{"compound": "LiPrO2", "space_group": "P21/c, no. 14", "method": "DFT-r2SCAN", "per-atom electron population of the occupied Pr(5d) states": 1.3, "mean energy of the filled praseodymium 5d states measured from the valence band edge [eV]": -2.14, "per-atom electron population of the occupied O(2p) states": 5.0, "mean energy of the filled oxygen 2p states measured from the valence band edge [eV]": -1.52}
{"compound": "LaAgTiO4", "space_group": "P4/nmm", "method": "DFT-r2SCAN", "per-atom electron population of the occupied Ti(3d) states": 2.0, "mean energy of the filled titanium 3d states measured from the valence band edge [eV]": -3.51, "per-atom electron population of the occupied O(2p) states": 4.9, "mean energy of the filled oxygen 2p states measured from the valence band edge [eV]": -2.30}
{"compound": "LiPb2SbTe4", "space_group": "P2/m", "method": "r2SCAN+rVV10", "per-atom electron population of the occupied Te(5s) states": 1.8, "mean energy of the filled tellurium 5s states measured from the valence band edge [eV]": -10.96, "per-atom electron population of the occupied Te(5p) states": 4.5, "mean energy of the filled tellurium 5p states measured from the valence band edge [eV]": -2.38}
{"compound": "Ag6MnGeS8", "space_group": "F-43m, no. 216", "method": "DFT-r2SCAN", "per-atom electron population of the occupied Ge(4p) states": 2.2, "per-atom electron population of the occupied S(3p) states": 4.7, "E_F-referenced center of mass of the occupied S 3p partial DOS [eV]": -3.23}
{"compound": "Rb2AgF6", "space_group": "I4/mmm, no. 139", "method": "DFT-r2SCAN", "per-atom electron population of the occupied Rb(4p) states": 6.0, "mean energy of the filled rubidium 4p states measured from the valence band edge [eV]": -7.74, "per-atom electron population of the occupied Ag(4d) states": 8.6, "mean energy of the filled silver 4d states measured from the valence band edge [eV]": -5.05, "per-atom electron population of the occupied F(2p) states": 5.6, "mean energy of the filled fluorine 2p states measured from the valence band edge [eV]": -2.48}
{"compound": "ordered Zr0.5Ti0.5O2", "space_group": "P2/c, no. 13", "method": "DFT-r2SCAN", "per-atom electron population of the occupied Zr(4d) states": 1.7, "mean energy of the filled zirconium 4d states measured from the valence band edge [eV]": -3.27, "per-atom electron population of the occupied Ti(3d) states": 1.9, "mean energy of the filled titanium 3d states measured from the valence band edge [eV]": -3.10, "per-atom electron population of the occupied O(2p) states": 4.9, "mean energy of the filled oxygen 2p states measured from the valence band edge [eV]": -2.31}
{"compound": "Sc4Mg3Zr", "space_group": "P4/mmm", "method": "DFT-r2SCAN", "per-atom electron population of the occupied Sc(3d) states": 2.0, "E_F-referenced center of mass of the occupied Sc 3d partial DOS [eV]": -0.98, "per-atom electron population of the occupied Zr(4d) states": 3.3, "E_F-referenced center of mass of the occupied Zr 4d partial DOS [eV]": -1.11}
{"compound": "LiGa3I4", "space_group": "I4/mmm", "method": "r2SCAN+rVV10", "per-atom electron population of the occupied Ga(4s) states": 1.9, "mean energy of the filled gallium 4s states measured from the valence band edge [eV]": -4.37, "per-atom electron population of the occupied Ga(4p) states": 1.1, "per-atom electron population of the occupied I(5p) states": 5.2, "mean energy of the filled iodine 5p states measured from the valence band edge [eV]": -3.22}
{"compound": "MnFe3V2(PO4)6", "space_group": "P1, no. 1", "method": "r2SCAN+U", "per-atom electron population of the occupied P(3p) states": 1.0, "mean energy of the filled phosphorus 3p states measured from the valence band edge [eV]": -5.87, "per-atom electron population of the occupied O(2p) states": 5.1, "mean energy of the filled oxygen 2p states measured from the valence band edge [eV]": -3.66}
{"compound": "CaNi4Ag", "space_group": "F-43m, no. 216", "method": "DFT-r2SCAN", "per-atom electron population of the occupied Ni(3d) states": 8.9, "E_F-referenced center of mass of the occupied Ni 3d partial DOS [eV]": -1.61, "per-atom electron population of the occupied Ag(4d) states": 9.9, "E_F-referenced center of mass of the occupied Ag 4d partial DOS [eV]": -4.76}
{"compound": "KMnVTe3", "space_group": "P21/m, no. 11", "method": "r2SCAN+rVV10", "per-atom electron population of the occupied Te(5s) states": 1.8, "mean energy of the filled tellurium 5s states measured from the valence band edge [eV]": -11.10, "per-atom electron population of the occupied Te(5p) states": 4.8, "mean energy of the filled tellurium 5p states measured from the valence band edge [eV]": -2.66}
{"compound": "Ag3GeCl2F6", "space_group": "C2/m, no. 12", "method": "DFT-r2SCAN", "per-atom electron population of the occupied Ag(4d) states": 9.7, "E_F-referenced center of mass of the occupied Ag 4d partial DOS [eV]": -2.10, "per-atom electron population of the occupied Ge(4s) states": 0.5, "E_F-referenced center of mass of the occupied Ge 4s partial DOS [eV]": -8.68, "per-atom electron population of the occupied Ge(4p) states": 0.7, "E_F-referenced center of mass of the occupied Ge 4p partial DOS [eV]": -5.93}